DFT results

* Na$_{2}$MnP$_{2}$O$_{7}$ (disodium manganese diphosphate) in P$\bar{1}$, (001) surface, NaO termination above P: r2SCAN+U atom-projected moment m of the Mn atoms closest to the surface 4.23 μB
* La2RhN3 in Immm, (011) surface, ending in half a plane of N over La: r²SCAN work function Φ 2.9 eV